DFT results

A surface Ti atom (bonded to 5 N, and to F of the adsorbate; 0.1 Å below the adsorbate-free surface's top heavy atom; one of 2 alike) beside intact adsorbed hexafluorobutadiene on bare TiN(100) (coverage 0.86 per nm²) was studied in RPBE ΔSCF on r2SCAN+rVV10 geometries (remark: its lab check passed, but had no case like this; partly dissociated, with a bond stretched by over 18%; its calibration, in a metal, may not carry over; at best metastable, as a reacted form is lower), where its core-level Ti 2p3/2 binding energy (from the Fermi level, calibrated to one measured line) equals 455.02 eV. A surface Ti atom (bonded to 7 Si, and to O of the adsorbate; 0.1 Å below the adsorbate-free surface's top heavy atom) beside reacted NO (split into N (on Si and Ti) and O (on Si and Ti)) on bare C54-phase TiSi2(001) (θ = 0.64 nm⁻²) was studied in PBEsol ΔSCF on r2SCAN+rVV10 geometries (remark: its lab check passed, but had no case like this; the thin slab distorts; the surface is metastable, as it has a lower form; its calibration, in a metal, may not carry over; other products may be lower), where its core-level Ti 2p3/2 binding energy (from the Fermi level, calibrated to one measured line) equals 453.75 eV. The mean line of the regular Ti atoms inside the electrode in a stack of TiN(001)/HfO2(010)/TiN(001) heterostructure with HfO2 in the monoclinic phase was studied in LAK ΔSCF on r2SCAN geometries (remark: one small model of the interface; the stack has a lower, rebuilt form), where its core-level Ti 2p3/2 binding energy (from the Fermi level, calibrated to one measured line) equals 454.97 eV. A surface Ti atom (bonded to 4 O, and to S of the adsorbate; 1.5 Å below the adsorbate-free surface's top heavy atom) beside the adsorbed product of the step OH* + EtSH → SEt* + H2O on hydroxylated anatase TiO2 (001) facet with 4.7 singly coordinated OH groups per nm² (θ = 0.78 nm⁻²) was studied in r2SCAN ΔSCF on r2SCAN+rVV10 geometries (remark: its lab check passed, but had no case like this; the real surface's full reconstruction is left out; its calibration, in a metal, may not carry over; the product may have lower forms; less sure for a transition metal in a compound), where its core-level Ti 2p3/2 binding energy (from the vacuum level of the adsorbate-free surface, calibrated to one measured line) equals 462.80 eV.